Simulation summary

w-aluminium nitride, C-for-Al substitution, charge +2, Cs symmetry, local vibrational mode: the 2nd highest of 3 by r2SCAN => harmonic isotope shift ν(¹³C) − ν(¹²C) for substitution of the defect C atom -29.4 cm-1